DFT results

Q: What does r²SCAN+rVV10 give for AuNaSe3U (space group Cmcm)?
A: The a-axis hole effective mass is 1.1 mₑ and the c-axis hole mass m_h,c is 2.4 mₑ.

Q: What does r²SCAN give for Na3PaS4 (space group Cmmm)?
A: The hole eff. mass (b direction) is 3.2 mₑ, the c-axis hole mass m_h,c is 3.4 mₑ and the a-axis hole effective mass is 4.0 mₑ.

Q: What does r²SCAN give for copper antimony disulphide (space group Cc)?
A: The hole effective mass m_h* at 2° from the (001) normal is 1.2 mₑ, the hole eff. mass (b direction) is 2.1 mₑ and the hole band mass in a direction inclined at 2° to [100] is 4.4 mₑ.

Task: estimate the r²SCAN+rVV10 result for GaAlSe3 (space group Cmc21).
Answer: hole eff. mass (b direction) 0.63 mₑ, a-axis hole effective mass 1.4 mₑ and c-axis hole mass m_h,c 2.0 mₑ

Q: What does r²SCAN+rVV10 give for BiK2ScSe4 (space group P2/m)?
A: The hole band mass in a direction inclined at 2° to [100] is 0.41 mₑ, the hole eff. mass (b direction) is 1.5 mₑ and the hole effective mass m_h* at 2° from the (001) normal is 4.9 mₑ.

Q: What does r²SCAN give for O6TeU (space group P21/c)?
A: The hole mass m_h at 23 degrees from [101] is 1.6 mₑ, the hole eff. mass (b direction) is 1.8 mₑ and the hole mass m_h at 13 degrees from [10−1] is 2.1 mₑ.

Q: What does r²SCAN give for gallium antimonate (space group I41md)?
A: The hole eff. mass (ab plane) is 1.4 mₑ and the c-axis hole mass m_h,c is 2.1 mₑ.

Task: estimate the r²SCAN+U result for Ni2O7SrTi2 (space group Fmm2).
Answer: c-axis hole mass m_h,c 2.1 mₑ, a-axis hole effective mass 2.6 mₑ and hole eff. mass (b direction) 12 mₑ

Task: estimate the r²SCAN+rVV10 result for At2Cs4O (space group I4/mmm).
Answer: hole eff. mass (ab plane) 0.82 mₑ

Q: What does r²SCAN+U give for HfLi4O6V (space group C2)?
A: The hole eff. mass (b direction) is 16 mₑ.

Q: What does r²SCAN+U+rVV10 give for NaBaCrCl6 (space group P312)?
A: The hole eff. mass (ab plane) is 11 mₑ and the c-axis hole mass m_h,c is 9.2 mₑ.

Task: estimate the r²SCAN result for BaLi2S4Ti (space group I-42m).
Answer: hole eff. mass (ab plane) 1.1 mₑ and c-axis hole mass m_h,c 0.93 mₑ

Q: What does r²SCAN+rVV10 give for Cl8K2Mg3 (space group C2/m)?
A: The hole eff. mass (b direction) is 2.8 mₑ, the hole effective mass at 2° from the c axis is 9.3 mₑ and the hole effective mass at 2° from the normal to the bc plane is 45 mₑ.

Task: estimate the r²SCAN+U+rVV10 result for AgCl3Co (space group C2/c).
Answer: hole effective mass at 5° from the normal to the bc plane 2.8 mₑ, hole eff. mass (b direction) 3.2 mₑ and hole effective mass at 5° from the c axis 7.3 mₑ

Q: What does r²SCAN give for Ag2BiNa4P (space group Amm2)?
A: The a-axis hole effective mass is 0.41 mₑ, the hole eff. mass (b direction) is 0.60 mₑ and the c-axis hole mass m_h,c is 1.5 mₑ.

Task: estimate the r²SCAN result for CaO8PtV2 (space group P-3m1).
Answer: hole eff. mass (ab plane) 1.9 mₑ and c-axis hole mass m_h,c 2.9 mₑ

Task: estimate the r²SCAN+rVV10 result for C10H8Cl2O4 (space group P-1).
Answer: hole effective mass m_h* at 10° from the (001) normal 6.5 mₑ, hole mass m_h at 16 degrees from [1−10] 11 mₑ and hole mass m_h at 9 degrees from [110] 15 mₑ

Q: What does r²SCAN+U give for GdLiMnO3 (space group Cmcm)?
A: The c-axis hole mass m_h,c is 0.74 mₑ, the a-axis hole effective mass is 1.7 mₑ and the hole eff. mass (b direction) is 40 mₑ.

Q: What does r²SCAN+rVV10 give for CrPdRb2S4 (space group Fddd)?
A: The a-axis hole effective mass is 0.97 mₑ, the hole eff. mass (b direction) is 1.2 mₑ and the c-axis hole mass m_h,c is 3.5 mₑ.

Task: estimate the r²SCAN result for CuNdS3Sr (space group Pnma).
Answer: hole eff. mass (b direction) 0.85 mₑ, a-axis hole effective mass 2.1 mₑ and c-axis hole mass m_h,c 2.9 mₑ

Task: estimate the r²SCAN result for Bi2O12Sm2Ti3 (space group I4/mmm).
Answer: hole eff. mass (ab plane) 1.6 mₑ

Q: What does r²SCAN give for perovskite strontium tantalum oxynitride?
A: The hole eff. mass (ab plane) is 2.4 mₑ and the c-axis hole mass m_h,c is 0.15 mₑ.

Task: estimate the r²SCAN result for BaNiS3U (space group Cmcm).
Answer: a-axis hole effective mass 1.2 mₑ, hole eff. mass (b direction) 2.0 mₑ and c-axis hole mass m_h,c 2.6 mₑ

Q: What does r²SCAN+rVV10 give for C14H18Br2HgN2 (space group P-1)?
A: The hole band mass in a direction inclined at 12° to [100] is 2.5 mₑ and the hole effective mass at 21° from the normal to the ac plane is 9.3 mₑ.

Q: What does r²SCAN give for Ag3Br2F (space group Cmc21)?
A: The hole eff. mass (b direction) is 0.83 mₑ, the a-axis hole effective mass is 1.0 mₑ and the c-axis hole mass m_h,c is 1.2 mₑ.

Q: What does r²SCAN give for Ca2O2Sb2Se3 (space group C2/m)?
A: The hole effective mass at 16° from the normal to the bc plane is 0.13 mₑ, the hole eff. mass (b direction) is 0.37 mₑ and the hole effective mass at 16° from the c axis is 1.4 mₑ.

Q: What does r²SCAN give for O6PuRb2Tl3 (space group C2/m)?
A: The hole eff. mass (b direction) is 0.80 mₑ, the hole effective mass m_h* at 3° from the (001) normal is 1.5 mₑ and the hole band mass in a direction inclined at 3° to [100] is 1.9 mₑ.

Task: estimate the r²SCAN+U result for FrBa2Ni2F9 (space group R3m).
Answer: hole eff. mass (ab plane) 4.3 mₑ and c-axis hole mass m_h,c 8.5 mₑ

Task: estimate the r²SCAN+rVV10 result for Ba2MgSe5Sn (space group Cmc21).
Answer: a-axis hole effective mass 1.4 mₑ, c-axis hole mass m_h,c 1.6 mₑ and hole eff. mass (b direction) 8.5 mₑ

Q: What does r²SCAN+U give for Na3CoGa3O8 (space group R-3m)?
A: The hole eff. mass (ab plane) is 1.7 mₑ.

Task: estimate the r²SCAN result for AtGaO6Sr (space group P-31c).
Answer: hole eff. mass (ab plane) 11 mₑ and c-axis hole mass m_h,c 5.3 mₑ

Q: What does r²SCAN+rVV10 give for C30H34 (space group P-1)?
A: The hole mass m_h at 5 degrees from [011] is 0.94 mₑ, the hole mass m_h at 7 degrees from [01−1] is 15 mₑ and the hole effective mass at 6° from the normal to the bc plane is 32 mₑ.